Computed values

According to r2SCAN, a neutral vacant indium site (VIn) (site 2 of 6) in In3AlAs4 (space group Cm) (48 atoms per supercell, pure elements as reference) has an energy of formation of 3.87 eV.
According to PBEsol, Sr substituting for La in LaYIn6 (space group P4/mmm) (1 in 4) has a substitution energy of 0.79 eV.
At the PBEsol level, a (10-10)-oriented film of Ca3PtAl3Sn2 (thickness: approx. 12 Å, indexing: ordered cell, substitution: Mg for outermost Ca) shows a mean NN distance of 2.781 Å, a vertical distance between the top and bottom atoms of 10.88 Å and a d_NN between a substituted site and the rest of the film of 2.613 Å.
At the r2SCAN level, Pd9AgZn2 (space group P4/mmm) shows a lattice parameter along the a axis of 3.920 Å and a cell length c of 11.56 Å.